First-principles data

compound  space group  case  method  remark  surface energy [J/m²]
Sc3AuAl2  P4/mmm  (110) surface, 4.8 Å film  AM05  doubtful: it includes the strain energy of another functional's geometry  1.51
W3Cr2  P4/mmm  (101) surface, 11.9 Å film  PET-OMat-S (machine-learned potential)  -  3.40
tetragonal Ba-Y-In compound BaY₄In₅ (101) surface  P4/mmm  11.1 Å film  GGA-PBEsol  -  1.12
hexagonal Sr-Au-Al compound Sr₂Au₃Al₆ (101̄0) surface  P6̄2m  6.9 Å film  HSE  doubtful: it includes the strain energy of another functional's geometry  0.99
orthorhombic calcium magnesium germanide (CaMgGe)  Pnma  (100) surface, 11.1 Å film  MACE-MPA-0+D3(BJ) (machine-learned potential)  -  1.14
Nb5V  C2/m  (110) surface, 12.2 Å film  PET-OMAD-S (machine-learned potential)  -  2.41
tetragonal Hf-Cr-Rh compound Hf₂CrRh (110) surface  P4/mmm  9.0 Å film  MACE-MPA-0 (machine-learned potential)  -  1.81
InAl4P5  I-4  (100) surface, 17.5 Å film  HSE  -  1.67